Calculated properties

| compound | symmetry | case | functional | remark | result |
|---|---|---|---|---|---|
| rhombohedral In3GaPSb3 | #160 | phosphorus-site selenium (Se_P), substitution level 1/4 | HSE | doubtful: it includes the strain energy of another functional's geometry | substitution energy -0.22 eV |
| D019 Ni3In | - | indium-site antimony (Sb_In), substitution level 1/6 | r²SCAN | doubtful | net spin magnetisation per cell 2.981 μ_B |
| La2Ir | P-3m1 | (10-10) surface, 7.3 Å film | r²SCAN | - | average nearest-neighbor distance 2.753 Å; height difference between the highest and lowest nuclei in the film 5.402 Å; smallest interatomic separation 2.708 Å |
| hexagonal MgZr3C2 | #194 | carbon-site nitrogen (N_C), substitution level 1/12 | HSE | - | DOS near EF (about ±0.4 eV) 0.398 states/eV per atom |
| cubic IrRhZnSi (110) surface | #216 | thickness t = 4.2 Å | BEEF-vdW | - | E_vac − EF 5.09 eV |
| InGa4N2As3 | R3m | (11-20) surface, 3.7 Å film | r²SCAN | - | average nearest-neighbor distance 2.155 Å; height difference between the highest and lowest nuclei in the film 3.165 Å; smallest interatomic separation 1.857 Å |
| Ni4Cu2Ag | Amm2 | - | EAM (force field) | - | transverse sound velocity vt of the polycrystalline aggregate 2.187 km/s; Debye temperature from elastic wave velocities 316.7 K |
| ZrTi3Te8 | R-3m | sheet, 1 layer | LDA | doubtful | DOS near EF (about ±0.2 eV) 0.323 states/eV per atom |
| rhombohedral In2Ga3Al3N8 | #160 | aluminum-site cadmium (Cd_Al) (site 1 of 3), 11.1% Cd doping | GGA-PBEsol | - | calculated largest eigenvalue gap in the neighborhood of the Fermi level 1.025 eV; calculated electronic gap between occupied and empty levels 0.000 eV |
| orthorhombic SrBi2S4 | #63 | sulfur-site arsenic (As_S) (next to 4 Bi), 4.17% As doping | GGA-PBEsol | - | net spin magnetisation per cell 1 μ_B; maximum atom-resolved spin moment 0.484 μ_B |
| cubic NbIr7 | #225 | - | GGA-PBEsol | - | DOS near EF (about ±0.4 eV) 0.747 states/eV per atom |
| cubic NbWMo2 | #216 | tungsten-site zirconium (Zr_W), substitution level 1/8 | BEEF-vdW | doubtful: it includes the strain energy of another functional's geometry | substitution energy 0.35 eV |
| Ru2CoAl3 | P-3m1 | (11-20) surface, 10.4 Å film | HSE | - | calculated band gap 0.00 eV |
| tetragonal Cd4SnS5 | #139 | - | GGA-PBEsol | - | elastic modulus C33 141.2 GPa; elastic modulus C44 29.59 GPa; Poisson's ratio (Voigt–Reuss–Hill average) 0.311; polycrystalline longitudinal sound velocity 4.518 km/s; transverse sound velocity vt of the polycrystalline aggregate 2.366 km/s; Debye temperature from elastic wave velocities 288.4 K |
| rhombohedral BaIrGa2 (11-20) surface | #166 | thickness t = 8.6 Å | HSE | doubtful: it includes the strain energy of another functional's geometry | surface energy σ 0.98 J/m2 |
| hexagonal Ta2MoN3 | #187 | nitrogen-site phosphorus (P_N) (next to 6 Ta), substitution level 1/12 | vdW-DF-C09 | - | DOS near EF (about ±0.4 eV) 0.332 states/eV per atom |
| cubic SnHg3S4 | #215 | - | PET-OMat-S (machine-learned potential) | - | atomic volume 28.8 A^3/atom |
| hexagonal Hf4AuZnC2 | #187 | - | v2-sregTM | - | DOS near EF (about ±0.4 eV) 0.598 states/eV per atom |
| HfNbIn | I4mm | - | r2SCAN+D3(BJ) | - | atomic volume 20.1 A^3/atom |
| monoclinic In4Ga2As3Sb3 | #6 | - | r2SCAN+SOC | - | DOS near EF (about ±0.4 eV) 0.046 states/eV per atom |
| rhombohedral VMo6 | #166 | neutral vanadium on the molybdenum site (next to 8 Mo), 28 atoms/cell | HSE | - | DOS near EF (about ±0.4 eV) 0.410 states/eV per atom |
| trigonal BaLaZn2Si2 | #164 | - | MACE-MPA-0 (machine-learned potential) | - | formation enthalpy -0.52 eV atom⁻¹ |
| monoclinic Ba2La2Si3Ge | #8 | - | r²SCAN | - | average distance from Si to its 2 nearest neighbors 2.481 Å; average distance from Ge to its 2 nearest neighbors 2.536 Å |
| monoclinic YScMn2CSi2 | #8 | - | HSE | - | DOS near EF (about ±0.2 eV) 0.447 states/eV per atom; spin polarization around the Fermi energy 17.48 %; maximum atom-resolved spin moment 2.682 μ_B |
| cubic MgTiZn2 (110) surface | #225 | thickness t = 4.5 Å | LDA | - | E_vac − EF 4.00 eV |
| tetragonal Ti2MoBi | #123 | titanium-site manganese (Mn_Ti), substitution level 1/16 | r²SCAN | doubtful: it includes the strain energy of another functional's geometry | substitution energy 0.91 eV |
| cubic Hf4Ru7Ge6 | #229 | hafnium-site yttrium (Y_Hf), substitution level 1/8 | TASK | - | DOS near EF (about ±0.4 eV) 0.460 states/eV per atom |
| orthorhombic GaAl4AsSb4 (100) surface | #44 | thickness t = 6.4 Å | HSEsol | - | electron affinity 4.80 eV |
| orthorhombic CoGaGe | #62 | germanium-site arsenic (As_Ge), 12.5% As doping | r²SCAN | - | lattice constant a 7.804 Å; length of lattice vector b 3.994 Å; cell length c 5.556 Å; average of the 10 shortest interatomic distances from the doping site 2.659 Å; relative change in volume per atom 0.532 % |
| trigonal Na2CdSTe (11-20) surface | #156 | thickness t = 11.4 Å | HSE | - | electron affinity 2.75 eV |
| cubic Fr3IrF6 | #225 | - | r²SCAN | - | atomic volume 22.9 A^3/atom |
| NaAlSe2 | C2/m | neutral Al vacancy, 32-atom cell | TASK | - | net spin magnetisation per cell 0.998 μ_B; maximum atom-resolved spin moment 0.222 μ_B |